[HSE] Ga2NP [R3m], (0001) biaxial strain, ε = +3%: mean atomic volume = 16 Å3/atom
[GGA-PBEsol] molybdenum borocarbide (Mo2BC) [Amm2] (remark: without LO-TO splitting): highest optical phonon frequency at Γ = 602 cm-1
[HSE] Hg3Zn5S5Se3 [P3m1], (0001) biaxial strain, ε = +2.4%: mean atomic volume = 24 Å3/atom
[MACE-MPA-0 (machine-learned potential)] intermetallic Y2PdAg [P4/mmm]: wavenumber of the lowest-lying optical phonon at the Brillouin zone centre (negative if imaginary) = 72.31 cm-1